Computed values

Ga<sub>3</sub>ZnSc<sub>2</sub> (space group P3m1) by DFT (r2SCAN) → bulk modulus 91 GPa
Y<sub>2</sub>LaCaTe<sub>4</sub> (space group P2/m) by r2SCAN+rVV10 → bulk modulus 59 GPa
CrNiRhPt (space group Pmmm) by DFT (r2SCAN) → bulk modulus 212 GPa
ScZr2P2 (space group P4/mbm) by DFT (r2SCAN) → bulk modulus 132 GPa
C20H22Mo2N2O8 (space group P-1) by r2SCAN+rVV10 → bulk modulus 14 GPa
SnHf<sub>2</sub>B (space group P6<sub>3</sub>/mmc) by DFT (r2SCAN) → bulk modulus 122 GPa
SnAg<sub>4</sub>Pd (space group C2/m) by DFT (r2SCAN) → bulk modulus 107 GPa
AgInS<sub>2</sub> (silver indium sulfide) (space group R-3m) by DFT (r2SCAN) → bulk modulus 76 GPa [experimental value: AgInS2 (chalcopyrite, I-42d): bulk modulus = 54.1 GPa]
InCrB<sub>2</sub>O<sub>6</sub> (space group R-3) by r2SCAN+U → bulk modulus 193 GPa
Au<sub>2</sub>SrSiSe<sub>4</sub> (space group I222) by r2SCAN+rVV10 → bulk modulus 34 GPa
ScPtBiO<sub>6</sub> (space group P4<sub>2</sub>nm) by DFT (r2SCAN) → bulk modulus 188 GPa
Cu<sub>6</sub>As<sub>4</sub>S<sub>9</sub> (space group P1) by DFT (r2SCAN) → bulk modulus 65 GPa
FeY<sub>3</sub>Si<sub>3</sub> (space group C2/m) by DFT (r2SCAN) → bulk modulus 92 GPa
CaY2Co4Ga2 (space group C2/m) by DFT (r2SCAN) → bulk modulus 85 GPa
CoTbC<sub>2</sub> (space group Amm2) by DFT (r2SCAN) → bulk modulus 182 GPa
Ca2AlO3F (space group P4/nmm) by DFT (r2SCAN) → bulk modulus 135 GPa
Sr2CoPtN (space group P4/mmm) by DFT (r2SCAN) → bulk modulus 78 GPa
Mg<sub>2</sub>ScSb (space group P4/mmm) by DFT (r2SCAN) → bulk modulus 57 GPa
Li2(OH)Cl (space group Pnma) by DFT (r2SCAN) → bulk modulus 24 GPa
Sn<sub>2</sub>ZnSr (space group P2<sub>1</sub>/m) by DFT (r2SCAN) → bulk modulus 46 GPa
La<sub>6</sub>CaSe<sub>8</sub> (space group Fm-3m) by r2SCAN+rVV10 → bulk modulus 65 GPa
ordered MoTe<sub>1.5</sub>Se<sub>0.5</sub> (space group P3m1) by r2SCAN+rVV10 → bulk modulus 42 GPa
Ti<sub>6</sub>Sr<sub>2</sub>O<sub>13</sub> (space group C2/m) by r2SCAN+U → bulk modulus 134 GPa
Ga<sub>5</sub>Pd<sub>2</sub>Sr (space group Immm) by DFT (r2SCAN) → bulk modulus 79 GPa
ordered AgTe<sub>0.5</sub>SeS<sub>0.5</sub> (space group Cc) by r2SCAN+rVV10 → bulk modulus 21 GPa
BiGaBa<sub>3</sub> (space group C2/m) by r2SCAN+rVV10 → bulk modulus 21 GPa
Ni<sub>11</sub>Zn<sub>2</sub>O<sub>13</sub> (space group Immm) by r2SCAN+U → bulk modulus 209 GPa
Ag<sub>5</sub>IO<sub>6</sub> (silver orthoperiodate) (space group R-3c) by DFT (r2SCAN) → bulk modulus 102 GPa
Zn<sub>3</sub>TeO<sub>6</sub> (zinc orthotellurate) (space group R3) by DFT (r2SCAN) → bulk modulus 170 GPa
NiPt5 (space group P4/mmm) by DFT (r2SCAN) → bulk modulus 255 GPa
Mg2Fe3Sn (space group R-3m) by DFT (r2SCAN) → bulk modulus 90 GPa
Ca3Zn4Ga2 (space group C2/m) by DFT (r2SCAN) → bulk modulus 48 GPa